First-principles data

PET-OMat-S (machine-learned potential) predicts that AgAlTe₂ (silver aluminum telluride) (P2₁/c) has an elastic Debye temperature θD of 175.3 K.